Within r²SCAN, ScCrH₂ (No. 47) (using the ScVH₂ cell parameters) is found to have a magnetic moment per atom of 0.6 Bohr magnetons per atom. TaTiO₄ (No. 65) (+0.75% biaxial strain parallel to (100)) was studied in GGA-PBE, where its magnetic moment per atom equals 0.1 Bohr magnetons per atom. Within GGA-PBE, Ti2CTe2 (I4/mmm) (on the lattice of Hf2CTe2) is found to have a magnetic moment per atom of 0.0 Bohr magnetons per atom. Within WC, a two-dimensional crystal of VSSe (using the MoSSe cell parameters) is found to have a magnetic moment per atom of 0.3 Bohr magnetons per atom. Sr2MnFeO6 (Fm-3m) (at 2.5 GPa) was studied in GGA-PBE, where its magnetic moment per atom equals 0.7 Bohr magnetons per atom. Within LAK, Ni₃Fe (No. 166) (ε_[112̄0] = +2%, uniaxial) is found to have a magnetic moment per atom of 1.3 Bohr magnetons per atom. In experiments on unstrained Fe0.25Ni0.75 (Pm-3m), the saturation moment per atom is 1.22 μB (single crystal, 300 K, atomically ordered, volume magnetization). Within GGA-PBEsol, tolbachite (CuCl2) (C2/m) is found to have a magnetic moment per atom of 0.0 Bohr magnetons per atom. VPt2Se4Te2 (P-3m1) (at 4 GPa) was studied in PBE+D3(BJ), where its magnetic moment per atom equals 0.2 Bohr magnetons per atom. Mn3VAs3 (C2/m) was studied in GGA-PBE, where its magnetic moment per atom equals 1.1 Bohr magnetons per atom. Within LDA (VWN), Y₃Ni₁₃B₂ (No. 191) is found to have a magnetic moment per atom of 0.0 Bohr magnetons per atom. Measurements on Y3Ni13B2 (phase not stated) find a saturation moment per atom of 0.0139 μB (5 K, in 5 T, weak ferromagnetism). Within GGA-PBEsol, FeCoPdAu (No. 47) is found to have a magnetic moment per atom of 1.3 Bohr magnetons per atom. Within PBE+D3(BJ), Re2Se3Te (P3m1) is found to have a magnetic moment per atom of 0.1 Bohr magnetons per atom. Within rev-vdW-DF2, iron telluride (No. 67) (-1.2% biaxial strain parallel to (001)) is found to have a magnetic moment per atom of 0.0 Bohr magnetons per atom. Fe5CuSe6 (R-3) (+0.5% biaxial strain in the (0001) plane) was studied in GGA-PBE, where its magnetic moment per atom equals 0.9 Bohr magnetons per atom. corundum V2O3 (R-3c) (+1.5% biaxial strain in the (0001) plane, other dimensions held) was studied in DFT-LDA, where its magnetic moment per atom equals 0.4 Bohr magnetons per atom. MnCo₄Ni₃ (No. 115) was studied in GGA-PBEsol, where its magnetic moment per atom equals 1.4 Bohr magnetons per atom.